Computed values

DFT-r2SCAN gives OsGa3 (P42/mnm) a first-order pressure coefficient of the electronic gap of -10.2 meV/GPa, a calculated volume deformation potential of the band gap aV of 1.38 eV, a calculated direct band gap deformation potential ∂Eg,dir/∂ln V of -0.33 eV and a bulk modulus under hydrostatic loading of 135 GPa.